Compound; Space group; Case; Theory; Spin population summed over all Mo atoms [electrons]; Spin population summed over all O atoms [electrons]; Spin population summed over all Ti atoms [electrons]
rutile TiO₂; #136; Mo on the Ti site, charge -1, spin 3/2, about D2h symmetry; PBEsol on HSE06 geometries; 1.78; 0.41; 0.81